DFT results

HSE06 hybrid DFT predicts that an As vacancy near the Al2O3/In-terminated InAs(001) interface (8.2 Å into the InAs from interface 2, the lower cation-terminated (001) face of InAs against Al2O3, at a site bonded to 4 In) (remark: one site in one model; one charge is only metastable; this method missed its lab check; includes rebonding) has a vertical trap level above E_V of InAs, charge state 0 → -1 of 0.97 eV, a structural relaxation energy after vertical charging, q = 0 to q = -1 of 0.44 eV, a vertical trap level above E_V of InAs, charge state -1 → 0 of 0.10 eV, a structural relaxation energy after vertical charging, q = -1 to q = 0 of 0.43 eV and a configuration-coordinate difference ΔQ between the 0 and -1 charge states of 15.5 amu^½ Å.